C1 F2 Y2 [P-3m1] | r2SCAN | shear modulus G 75 GPa | Young's modulus E 187 GPa
Cu21 La1 Pt12 Zn2 [R-3] | r2SCAN | shear modulus G 44 GPa | Young's modulus E 122 GPa